Computed values

hybrid DFT (HSE06) gives S_Sn× in a sheet of tin(IV) sulfide (SnS2) (supercell size: 36 atoms) a CBM depth below vacuum of 4.94 eV. DFT (PBEsol) predicts that a (11-20)-oriented trigonal GaAl2As2P surface (P3m1, trigonal) (4.0 Å thick film) has a CBM depth below vacuum of 3.79 eV. hybrid DFT (HSE06) predicts that the (001) surface of LiAlO2 (P41212) (7.8 Å film) has a CBM depth below vacuum of 2.08 eV. PBE+D3(BJ) predicts that a sheet of Bi3SbSe2Te4 (Cm) (1 layer) (remark: doubtful) has a CBM depth below vacuum of 4.70 eV. DFT (PBE) predicts that a (100)-oriented orthorhombic lithium copper sulfide LiCuS2 surface (Pnnm, orthorhombic) (5.8 Å thick film) has a CBM depth below vacuum of 5.47 eV. DFT (r2SCAN) predicts that a (11-20)-oriented trigonal Ga2NAs surface (P3m1, trigonal) (5.4 Å thick film) has a CBM depth below vacuum of 4.45 eV. hybrid DFT (HSE06) predicts that a two-dimensional crystal of Hf2Pt2Se3S5 has a CBM depth below vacuum of 4.51 eV. HSE06@PBE predicts that a (10-11)-oriented ilmenite-type LN surface (8.7 Å thick film) has a CBM depth below vacuum of 2.99 eV. When LiNbO3 (R3c) is measured, the electron affinity is 1.5 eV.